compound, space group, case, functional, remark, result
MgZn2N2, P-3m1, magnesium-site iron (FeMg), hybrid DFT (HSE06), -, (+/0) donor level above the valence band 0.70 eV; (+/0) donor level below the conduction band 0.75 eV
Hg2GeO4, Fddd, Ge on Hg's site, hybrid DFT (HSE06), further charges may be stable, (2+/+) double donor level above the valence band 2.11 eV; (2+/+) double donor level below the conduction band 0.18 eV; (+/0) donor level above the valence band 2.24 eV; (+/0) donor level below the conduction band 0.04 eV
Ga4SnO7, Pmn21, tin-site antimony (SbSn), r2SCAN with HSE06 band edges, further charges may be stable, (+/0) donor level above the valence band 2.66 eV; (+/0) donor level below the conduction band 1.24 eV
Ba3W2O9, R-3c, barium-site potassium (KBa), r2SCAN with HSE06 band edges, -, (0/−) acceptor level above the valence band 1.20 eV; (0/−) acceptor level below the conduction band 3.81 eV
tetragonal PbTiO3, P4mm, titanium vacancy defect (VTi), hybrid DFT (HSE06), -, (0/−) acceptor level above the valence band 0.49 eV; (0/−) acceptor level below the conduction band 2.63 eV
monoclinic HfO2, -, titanium-aluminum pair (TiHf–AlHf), hybrid DFT (HSE06), -, (0/−) acceptor level above the valence band 0.87 eV; (0/−) acceptor level below the conduction band 4.82 eV; (−/2−) double acceptor level above the valence band 3.99 eV; (−/2−) double acceptor level below the conduction band 1.70 eV; (2−/3−) triple acceptor level above the valence band 5.38 eV; (2−/3−) triple acceptor level below the conduction band 0.30 eV
ordered InAs0.875P0.125, F-43m, "indium-site tin (SnIn), site 16e at 0.13 0.13 0.13", r2SCAN+rVV10 with HSE06 band edges, further charges may be stable, (+/0) donor level above the valence band 0.53 eV; (+/0) donor level below the conduction band 0.00 eV
θ-Al2O3, C2/m, F on O's site next to Mg on Al's site, hybrid DFT (HSE06), -, (+/0) donor level above the valence band 0.15 eV; (+/0) donor level below the conduction band 6.42 eV; (0/2−) transition level above the valence band 6.43 eV; (0/2−) transition level below the conduction band 0.14 eV